Simulation summary

Task: estimate the DFT (PBE) result for neutral As on the P site in InBPAs [#156] (36-atom simulation cell).
Answer: density of states within about 0.4 eV of the Fermi level 0.087 states/eV per atom

Q: What does DFT-LDA give for Si2CGe [#160]?
A: The density of states within about 0.4 eV of the Fermi level is 0.207 states/eV per atom.

Task: estimate the DFT-LDA result for CrVP2Se8 [#5].
Answer: density of states within about 0.4 eV of the Fermi level 0.398 states/eV per atom, spin polarisation near the Fermi level 64.19 % and largest spin moment on one atom 3.040 μB

Q: What does r2SCAN+rVV10 give for Mo2WTaS8 [#156]?
A: The density of states within about 0.4 eV of the Fermi level is 0.177 states/eV per atom.

Q: What does r2SCAN+SOC give for the neutral P vacancy (site 3 of 3) in Nb3TaAsP3 [#8] (24-atom simulation cell)?
A: The density of states within about 0.4 eV of the Fermi level is 0.361 states/eV per atom.

Task: estimate the DFT (PBE) result for Ti2N [#70].
Answer: density of states within about 0.4 eV of the Fermi level 0.473 states/eV per atom

Task: estimate the vdW-DF-cx result for Ag-site In in Ag2Li [#164] (1/18 substitution) (remark: doubtful).
Answer: density of states within about 0.4 eV of the Fermi level 0.235 states/eV per atom

Task: estimate the DFT (PBEsol) result for InNi6As [#123].
Answer: density of states within about 0.4 eV of the Fermi level 0.700 states/eV per atom

Task: estimate the DFT (PBE) result for Ni9PtFe2 [#65].
Answer: density of states within about 0.4 eV of the Fermi level 1.052 states/eV per atom, spin polarisation near the Fermi level -52.35 % and largest spin moment on one atom 2.844 μB

Q: What does DFT (PBEsol) give for a 2D sheet of SnTiS4?
A: The density of states within about 0.4 eV of the Fermi level is 0.179 states/eV per atom.

Q: What does DFT (PBEsol) give for Si-site Mg (site 1 of 6) in ordered Si0.5Sn0.5 [#156] (with 5.56% magnesium)?
A: The density of states within about 0.4 eV of the Fermi level is 0.240 states/eV per atom.

Q: What does DFT (PBEsol) give for PtSi4 [#125]?
A: The density of states within about 0.4 eV of the Fermi level is 0.331 states/eV per atom.

Task: estimate the DFT (PBEsol) result for a neutral Sc vacancy in YScFe4 [F-43m] (24-atom cell).
Answer: density of states within about 0.4 eV of the Fermi level 1.024 states/eV per atom, spin polarisation near the Fermi level -20.52 %, net spin moment of the cell 24.1 μB and largest spin moment on one atom 1.711 μB

Task: estimate the DFT (PBEsol) result for the neutral Si vacancy in MoSiC2 [#115] (32-atom simulation cell).
Answer: density of states within about 0.4 eV of the Fermi level 0.542 states/eV per atom

Task: estimate the r2SCAN meta-GGA result for Zr-site Ti (site 1 of 2) in WZr4C5 [#166] (1/16 substitution).
Answer: density of states within about 0.4 eV of the Fermi level 0.211 states/eV per atom

Q: What does WC give for a neutral C vacancy in Ti2CN [R-3m] (28-atom cell)?
A: The density of states within about 0.4 eV of the Fermi level is 0.325 states/eV per atom.